compound  symmetry  case  method  remark  result
exchange reaction B(CH₃)₃(g) + SiCl(CH₃)₃(g) → BCl(CH₃)₂(g) + Si(CH₃)₄(g)  -  -  ωB97M-V//ωB97X-D3(BJ)  not checked against measurements  enthalpy barrier at 298 K with respect to the free reactants on the singlet potential energy surface 178.7 kJ mol⁻¹
SiH2(NHtBu)2 adsorbed on hydroxylated β-Ga2O3(010), with 5.8 terminal OH and 5.8 bridging OH per nm²  -  coverage 0.49 per nm², intact  r2SCAN+rVV10  -  net atoms-in-molecules (Bader) charge on the adsorbate 0.08 e; vacuum level shift ΔE_vac due to adsorption -0.23 eV
Y-substituted Pbca HfO₂ (antipolar orthorhombic), Y/(all cations) = 6.25%, compensating O vacancy site fraction = 1.56%  -  clamped to the polar phase's (001) plane at -1% biaxial strain, in its own lowest orientation, one quasi-random Hf30Y2O63 cell  r2SCAN+rVV10  not checked against measurements  relative energy (polar Pca2_1 film = 0) -18.5 meV per formula unit
monoclinic ZrO2  P21/c  Cl on O's site next to Y on Zr's site, charge +1, spin 1/2, on the O site with 3 Zr at a mean 2.09 Å, about C1 symmetry, nucleus: Cl with 2 O at 2.37 to 2.70 Å, 3 Zr at 2.47 to 3.03 Å and 1 Y at 2.74 Å, part of the defect, 2.37 Å from the atom with the most spin  DD-PBE0 on HSE06 geometries  this charge is never the stable one  Voronoi spin population of the atom 0.143 electrons
amorphous SiO₂ with 4.1 F/nm²  -  ligand transfer F* + AlCl3 → Cl* + AlFCl2, which hands Cl to a top Si atom (originally bonded to 3 O and 1 F), 1.45 nm² cell  rev-vdW-DF2//r2SCAN+rVV10  not checked against measurements; one patch of a glass that a learned potential made; the surface is metastable, as it has a lower form  adsorption energy before reaction (negative if bound) -0.71 eV; reaction energy from the separated reactants to the separated products 0.28 eV; E(adsorbed products) − E(separated reactants) -0.51 eV; ΔE_des of the gaseous product 0.79 eV
hexagonal GaN  -  phosphorus–gallium defect pair (P_N–Gaᵢ), net spin 1 μB at charge +2 and 0 μB at charge +1  r2SCAN  one charge is never the lowest (negative U)  configuration coordinate displacement ΔQ for the +2/+1 transition 4.45 amu^½ Å; largest shift in atomic position between the relaxed +2 and +1 charge states 0.49 Å
clean β-Si₃N₄(0001) slab  -  C atom (bonded to 3 H and Si; C-Si 1.86 Å) of intact adsorbed SiMe3(NHSiMe3), coverage 0.67 per nm²  r2SCAN on r2SCAN+rVV10 geometries  the surface is metastable, as it has a lower form; at best metastable, as a reacted form is lower  ground-state partial charge on C from Bader analysis -0.74 e; net Bader charge of the core-ionized carbon atom, core-hole charge included -1.41 e; extra electrons in the adsorbate's Bader volumes with the core hole relative to the ground state (overestimate of charge transfer) 0.11
elementary step CH₃CCHCCH₃* → CH₃CCHCCH₂* + H* on the Al/Cu-terminated θ-CuAl₂(101) surface  -  -  harmonic transition-state theory on RPBE//rev-vdW-DF2  -  log10 of the site-normalized backward rate constant in s⁻¹ at unit coverages, 300 °C 5.4
the transition state of the gas-phase oxidative addition MoCp2 + GeH4 → MoH(GeH3)Cp2  -  triplet path  ωB97X-D3(BJ)  -  imaginary frequency ν‡ (absolute value) 199 1/cm; overall charge on the first reactant's atoms by Hirshfeld (stockholder) partitioning 0.13 e; net spin population on the first reactant fragment 1.86
a-InGaZnO (In:Ga:Zn = 1:4:1)  -  In atom (bonded to 6 O; 3.01 Å from the defect) at interstitial H (charge -1; as a hydroxyl; nearest metals Ga at 2.5 Å, Zn at 2.7 Å, In at 2.7 Å, Ga at 3.0 Å and In at 3.0 Å)  HSE06 on r2SCAN geometries  such values missed their lab check, which had only other elements; a learned potential made the glass; it may ionize in a larger cell; metals trap two of the electrons, and in HSE06 such forms are almost never as stable as charge +1; includes a lasting rearrangement of the glass  ¹¹⁵In C_Q 254 MHz
fluorinated anatase TiO₂(101) (5.2 terminal F nm⁻², 5.2 bridging F nm⁻²)  -  etch step *TiF + *O + HF(g) + H2O(g) → *TiF-F + *O-H + H2O(g), where F is shared with Ti (HF splitting its H-F bond over TiF and O, with H2O as the proton's relay), at a site with one Ti that starts bonded to O at 1.86, O at 1.93, O at 1.93, O at 1.96, O at 2.00 and F at 1.98 Å, 1.16 nm² cell  RPBE//r2SCAN+rVV10  not checked against measurements; a barrierless path may exist; a higher saddle may lie on the way; the saddle covers only a later part of the step  energy barrier from the adsorbed reactants to the transition state 1.25 eV; E(TS) − E(separated reactants) 1.08 eV; ΔE_overall (maximum of later-state minus earlier-state energy, incl. desorption) 1.46 eV
initially bare monoclinic HfO2(-111), then modified (O replaced by S: 0.8 per nm²)  -  recoil ejection of Hf from the surface, kick along the outward normal to the Hf atom, which has 5 Hf-O and 1 Hf-S bonds to the surface and lies 1.13 Å below the highest atom, 1.31 nm² cell at 0 K, one trajectory after a recoil of 17.93 eV, the departing fragment being the kicked atoms with any ligands that hung on them, less any that have broken away  r2SCAN molecular dynamics  -  E_kin,n of the outgoing fragment at 129.43 fs 1.09 eV; E_kin,n of the outgoing fragment at 170.8 fs 1.10 eV; E_kin,n of the outgoing fragment at 231.33 fs 0.91 eV; E_kin,n of the outgoing fragment at 284.56 fs 0.48 eV
(1-102) surface of α-Al₂O₃ with 4.1 HF per nm² adsorbed on the clean surface  -  removal of one surface atom as AlF3(g), 1.22 nm² cell  RPBE//r2SCAN+rVV10  not checked against measurements; an upper bound  removal energy of the most easily removed site found, with surface species providing any ligands 4.86 eV
Si(100)-(2×1), with one F on each dimer atom  -  one impact of a neutral 35 eV Ar atom, incident along the normal, aimed at a point 0.1 Å from the highest atom, which is F, on a line that passes 0.11 Å from F 1.5 Å above the top and 0.60 Å from Si at the top, slab at 0 K, depths below the host's highest atom, negative above it  r2SCAN molecular dynamics  one trajectory, not a mean  kinetic energy (KE) of the bombarding particle after 1 fs 35.01 eV; kinetic energy (KE) of the bombarding particle after 6 fs 34.86 eV; kinetic energy (KE) of the bombarding particle after 11 fs 32.82 eV; kinetic energy (KE) of the bombarding particle after 16.6 fs 19.67 eV; kinetic energy (KE) of the bombarding particle after 19.4 fs 10.48 eV; kinetic energy (KE) of the bombarding particle after 32.2 fs 0.75 eV
Nb(110) with subsurface interstitial N  -  1.6 N atoms/nm², most stable site up to 2.15 Å deep  rev-vdW-DF2  -  largest shift in a host atom's position 0.60 Å; host strain energy E_strain 0.92 eV
chlorine abstraction by AlH₂* from ZrCpCl3*, yielding ZrCpCl2* + AlH₂Cl*, on the Al termination of D0_23-ZrAl₃(110)  -  -  harmonic transition-state theory on optB88-vdW//rev-vdW-DF2  the same calculation in rev-vdW-DF2 missed its lab check on barriers; the barrier may be too low, as DFT didn't follow the whole path  log10 of the forward rate constant in site⁻¹ s⁻¹ at 200 °C and unit coverages 9.5; log10 of the forward rate constant in site⁻¹ s⁻¹ at 300 °C and unit coverages 10.0; log10 of the forward rate constant in site⁻¹ s⁻¹ at 400 °C and unit coverages 10.3; log10 of the site-normalized backward rate constant in s⁻¹ at unit coverages, 300 °C 4.6